Formula & Space group & Case & Method & Remark & Result \\
\hline
GeSi2O6 & C222 & +3.6% biaxial strain in the (100) plane, other dimensions held & r2SCAN & - & ⟨d$_{NN}$⟩ 1.647 Å; minimum first-shell distance around O 1.630 Å; first-shell O bond distance (max.) 1.754 Å \\
3C-SiC & - & +2% biaxial strain parallel to (111), zero out-of-plane strain & PBE & - & ⟨d$_{NN}$⟩ 1.904 Å; minimum first-shell distance around C 1.904 Å; first-shell C bond distance (max.) 1.927 Å \\
WTi$_3$CN$_3$ & P3m1, #156 & uniaxial strain ∥ [11$\bar{2}$0]: +1.5%, transverse dimensions constant & PBE & - & ⟨d$_{NN}$⟩ 2.138 Å; minimum first-shell distance around C 2.112 Å; first-shell C bond distance (max.) 2.200 Å \\
FePtNi$_6$ & P4/mmm, #123 & +1% biaxial strain parallel to (110), zero out-of-plane strain & PBEsol & - & ⟨d$_{NN}$⟩ 2.481 Å; minimum first-shell distance around Ni 2.471 Å; first-shell Ni bond distance (max.) 2.578 Å \\
BaCoOSe & Cmcm, #63 & +2.4% biaxial strain parallel to (001), zero out-of-plane strain & PBEsol & - & ⟨d$_{NN}$⟩ 2.292 Å; minimum first-shell distance around Se 2.443 Å; first-shell Se bond distance (max.) 2.443 Å \\
FeNi$_2$O$_4$ & Fd$\bar{3}$m, #227 & +1.5% biaxial strain parallel to (001), zero out-of-plane strain & PBE & doubtful & ⟨d$_{NN}$⟩ 1.872 Å; minimum first-shell distance around O 1.817 Å; first-shell O bond distance (max.) 2.028 Å \\
Ni$_8$GeSi$_3$ & Pm, #6 & uniaxial strain ∥ [001]: -3.6%, transverse dimensions constant & PBE & - & ⟨d$_{NN}$⟩ 2.287 Å; minimum first-shell distance around Ni 2.230 Å; first-shell Ni bond distance (max.) 2.821 Å \\
TaMoS$_3$Se & P3m1, #156 & +3% biaxial strain parallel to (0001), zero out-of-plane strain & PBE+D3(BJ) & - & ⟨d$_{NN}$⟩ 2.479 Å; minimum first-shell distance around Ta 2.481 Å; first-shell Ta bond distance (max.) 2.484 Å \\
TaNb & Cmmm, #65 & [010]–[001] shear strain: +1.5% & PBEsol & - & ⟨d$_{NN}$⟩ 2.835 Å; minimum first-shell distance around Ta 2.835 Å; first-shell Ta bond distance (max.) 2.841 Å \\
SnTeO$_5$ & Amm2, #38 & at the lattice parameters of SnWO$_5$ & PBEsol & - & ⟨d$_{NN}$⟩ 1.916 Å; average nearest-neighbor distance at the 6-coordinate Te site 1.930 Å \\
Pb2SnO3 & P21/m & -3.6% uniaxial strain along [100], other dimensions held & rev-vdW-DF2 & - & ⟨d$_{NN}$⟩ 2.262 Å; minimum first-shell distance around Pb 2.329 Å; first-shell Pb bond distance (max.) 2.370 Å \\
Ba$_4$As$_3$ & I$\bar{4}$3d, #220 & uniaxial strain ∥ [001]: -4.5%, transverse dimensions constant & PBEsol & - & ⟨d$_{NN}$⟩ 3.188 Å; minimum first-shell distance around Ba 3.170 Å; first-shell Ba bond distance (max.) 3.774 Å \\
GaSbP$_2$ & P$\bar{4}$m2, #115 & at the lattice parameters of GaAlP$_2$ & PBEsol & - & ⟨d$_{NN}$⟩ 2.304 Å; average nearest-neighbor distance at the 4-coordinate Sb site 2.503 Å \\
AuAg$_2$In$_3$ & Amm2, #38 & uniaxial strain ∥ [100]: +2%, transverse dimensions constant & LDA & - & ⟨d$_{NN}$⟩ 2.878 Å; minimum first-shell distance around Au 2.864 Å; first-shell Au bond distance (max.) 3.277 Å \\
YInN$_2$ & P4/nmm, #129 & uniaxial strain ∥ [110]: +1.6%, transverse dimensions constant & PBE & - & ⟨d$_{NN}$⟩ 2.307 Å; minimum first-shell distance around In 2.245 Å; first-shell In bond distance (max.) 2.474 Å \\
YGa2N3 & Cmcm & on the lattice of YSc2N3 & PBE & - & ⟨d$_{NN}$⟩ 2.081 Å; average nearest-neighbor distance at the 6-coordinate Ga site 2.311 Å \\
Ti$_2$N$_2$O & Cmc2$_1$, #36 & [100]–[001] shear strain: +1.2% & PBE & - & ⟨d$_{NN}$⟩ 1.859 Å; minimum first-shell distance around Ti 1.826 Å; first-shell Ti bond distance (max.) 1.932 Å \\
InAlSb$_2$ & P$\bar{4}$m2, #115 & uniaxial strain ∥ [100]: +1%, transverse dimensions constant & PBEsol & - & ⟨d$_{NN}$⟩ 2.724 Å; minimum first-shell distance around Al 2.693 Å; first-shell Al bond distance (max.) 2.701 Å \\
Ti$_2$SnO$_6$ & C2, #5 & at the lattice parameters of SnGe$_2$O$_6$ & PBEsol & - & ⟨d$_{NN}$⟩ 1.815 Å; average nearest-neighbor distance at the 4-coordinate Ti site 1.807 Å \\
MoW & Cmm2, #35 & at the lattice parameters of TaW & PBEsol & - & ⟨d$_{NN}$⟩ 2.767 Å; average first-shell bond length around the Mo site 2.924 Å \\
In$_6$GaTe$_6$Se & R3m, #160 & +2% biaxial strain parallel to (0001), zero out-of-plane strain & PBEsol & - & ⟨d$_{NN}$⟩ 3.046 Å; minimum first-shell distance around Se 2.917 Å; first-shell Se bond distance (max.) 2.927 Å \\
Ti$_2$Pt$_2$SiGe & P$\bar{4}$m2, #115 & uniaxial strain ∥ [100]: -3.6%, transverse dimensions constant & PBEsol & - & ⟨d$_{NN}$⟩ 2.494 Å; minimum first-shell distance around Pt 2.477 Å; first-shell Pt bond distance (max.) 2.553 Å \\
WMoO$_6$ & Cmm2, #35 & uniaxial strain ∥ [010]: +1.5%, transverse dimensions constant & PBE & - & ⟨d$_{NN}$⟩ 1.785 Å; minimum first-shell distance around Mo 1.740 Å; first-shell Mo bond distance (max.) 1.792 Å \\
HgZnSe$_2$ & P3m1, #156 & +2% biaxial strain parallel to (0001), zero out-of-plane strain & r2SCAN & - & ⟨d$_{NN}$⟩ 2.558 Å; minimum first-shell distance around Se 2.464 Å; first-shell Se bond distance (max.) 2.681 Å \\
PbGa$_4$Te$_7$ & P$\bar{3}$m1, #164 & -4.5% biaxial strain parallel to (0001), zero out-of-plane strain & PBE+D3(BJ) & - & ⟨d$_{NN}$⟩ 2.780 Å; minimum first-shell distance around Te 2.706 Å; first-shell Te bond distance (max.) 3.127 Å \\
Au4InGe & P-6m2 & on the lattice of Li4InGe & PBE & - & ⟨d$_{NN}$⟩ 2.708 Å; average first-shell bond length around the Au site 2.873 Å \\
2H-WSe$_2$ & P6$_3$/mmc, #194 & uniaxial strain ∥ [0001]: -4.5%, transverse dimensions constant & PBE+D3(BJ) & - & ⟨d$_{NN}$⟩ 2.528 Å; minimum first-shell distance around W 2.528 Å; first-shell W bond distance (max.) 2.528 Å \\
TaCuAl10 & R-3 & +2% uniaxial strain along [0001], other dimensions held & PBEsol & - & ⟨d$_{NN}$⟩ 2.756 Å; minimum first-shell distance around Ta 2.798 Å; first-shell Ta bond distance (max.) 2.876 Å \\
PtSeS & P3m1, #156 & +3% biaxial strain parallel to (0001), zero out-of-plane strain & r²SCAN+D3(BJ) & - & ⟨d$_{NN}$⟩ 2.476 Å; minimum first-shell distance around S 2.439 Å; first-shell S bond distance (max.) 2.450 Å \\
Ni$_6$AlGe & P4/mmm, #123 & [001]–[110] shear strain: +3.6% & PBE & - & ⟨d$_{NN}$⟩ 2.493 Å; minimum first-shell distance around Ge 2.491 Å; first-shell Ge bond distance (max.) 2.563 Å \\
Mn$_6$In$_2$CN & P4/mmm, #123 & -1.5% biaxial strain parallel to (001), zero out-of-plane strain & PBEsol & - & ⟨d$_{NN}$⟩ 2.049 Å; minimum first-shell distance around C 1.891 Å; first-shell C bond distance (max.) 1.944 Å \\
InAlP$_2$ & P$\bar{4}$m2, #115 & uniaxial strain ∥ [001]: +2%, transverse dimensions constant & PBEsol & - & ⟨d$_{NN}$⟩ 2.437 Å; minimum first-shell distance around P 2.402 Å; first-shell P bond distance (max.) 2.542 Å \\